DFT results

Task: estimate the DFT (r2SCAN) result for an O-vacancy defect close to the Al₂O₃-on-GaAs(001) interface (GaAs termination: Ga) (4.7 Å into the amorphous Al2O3 from interface 2, the lower cation-terminated (001) face of GaAs against Al2O3, at a site bonded to 4 Al) (remark: one site in one model; a metastable level in HSE06; the same calculation in HSE06 missed its lab check).
Answer: (+1/0) charge transition level above the VBM of GaAs 0.75 eV